Computed values

* Ge-I, Mo_Ge, spin state with total moment 2 μB for defect charge 0 and 1 μB for defect charge -1: r²SCAN (remark: the spin is unsure; one charge would lose its carrier to a band; such barriers missed their lab check, and real ones can be far lower) classical barrier to electron trapping by the defect in charge state 0, from configuration-coordinate curves 0.11 eV, electron capture barrier from Marcus theory (initial charge state 0) 0.11 eV, classical barrier for hole capture at charge state -1 (configuration-coordinate diagram) 1.13 eV, Marcus barrier for hole capture in charge state -1 0.95 eV